Simulation summary

Q: What does r2SCAN give for Ga2 Ni1 Pd1 Sr1 (I-4m2, #119)?
A: The zz component of the Ga electric-field-gradient tensor in its principal axis system is 3.20 ×10²¹ V/m², the η of the EFG at Ga is 0.33, the Ga quadrupolar coupling constant CQ (absolute value) is 13.2 MHz and the Ga NQR frequency ν_NQR (highest line) is 6.73 MHz.

Q: What does r2SCAN give for phenakite-type beryllium phosphorus nitride?
A: The average Bader volume of Be is 1.5 Å3, the average Bader volume of P is 3.3 Å3 and the average Bader volume of N is 14.2 Å3.

Q: What does r2SCAN give for CdAl3(BO3)4 (R32)?
A: The spontaneous magnetization is 0.065 T and the DOS spin polarization at EF is -99 %.

Task: estimate the r2SCAN result for Ga4 In1 Mg1 (Immm, #71).
Answer: volume per atom 20.3 Å³/atom